Calculated properties

Formula, Symmetry, System, Theory, Remark, Result
NiAs-type SeTi, -, -, N12-SX, -, density of states within about 0.4 eV of the Fermi level 0.416 states/eV per atom
strontium zinc silicide SrZn4Si3, P4/mmm, "Si_Zn⁰ center, 32-atom host supercell", DFT (PBEsol), -, density of states within about 0.4 eV of the Fermi level 0.217 states/eV per atom
CN2NbTi2, I4/mmm, "(001) facet, 12.8 Å thick film", r2SCAN+D3(BJ)-ATM, -, calculated band gap 0.0 eV
La-Sn-Bi compound LaSnBi2, P4/mmm, "Bi_i⁰ center, 32-atom simulation cell, with respect to the elemental phases", PET-OMAD-S (machine-learned potential), -, formation energy 2.1 eV
zirconium titanium palladium antimonide Zr2TiPd4Sb4, I-42m, -, DFT (r2SCAN), -, formation energy -0.8 eV per atom
calcium niobium oxide Ca3Nb2O8, C2/m, -, DFT (r2SCAN), -, volume 15 Å³ per atom
gold copper silicide AuCuSi, F-43m, "(110) facet, 4.0 Å thick film", vdW-DF3-opt1, doubtful, density of states within about 0.2 eV of the Fermi level 0.420 states/eV per atom
Mn-Ir-Al compound MnIr2Al4, -, "thin film exposing the (0001) face, ca. 13 Å thick, in the ordered crystal's own setting, outermost Al sites occupied by In", DFT (LDA), -, calculated band gap 0.0 eV
Ta2Fe3Sn, P63/mmc, -, DFT (r2SCAN), -, density of states within about 0.4 eV of the Fermi level 0.769 states/eV per atom; spin polarisation near the Fermi level 41.90 %; largest spin moment on one atom 2.382 μB
Ti2TaMo3, P3m1, "(11-20) surface, 4.5 Å film", r2SCAN+SOC, -, work function 4.6 eV
niobium vanadium molybdenum boride NbVMo2B4, Amm2, "Al_B center (site 1 of 3), 1-in-12 replacement", DFT (r2SCAN), -, density of states within about 0.4 eV of the Fermi level 0.414 states/eV per atom
titanium nitride Ti6N, P-31m, "C_N center, 1-in-4 replacement", N12, -, density of states within about 0.4 eV of the Fermi level 1.107 states/eV per atom